We ran rev-vdW-DF2//r2SCAN+rVV10 on the reaction Hf(NMe2)4 → Hf(NMe2)3* + NMe2* (Hf(NMe2)4 = tetrakis(dimethylamido)hafnium) at a full inhibitor layer of bis(dimethylamino)dimethylsilane (bound by SiMe2(NMe2)2 → SiC4H12N* + C2H6N*; 1.3 per nm²) on W (110), bare (lateral cell area: 1.48 nm²) (remark: not checked against measurements; an unconfirmed saddle; the inhibitors move aside, over an unknown barrier) and found that its transition-state energy (relative to the separated reactants) is 1.69 eV, its activation barrier (from the adsorbed state) is 2.33 eV and its shift of the transition-state energy by the inhibitor (inhibited less uninhibited surface, each at its best site) is 4.69 eV.